At the LDA level, triclinic ordered Si₀.₅Ge₁.₅COS (#1) (remark: doubtful: it includes the strain energy of another functional's geometry) shows an energy of mixing from Ge2COS and Si2COS in the Cc structure of -11.15 meV/atom.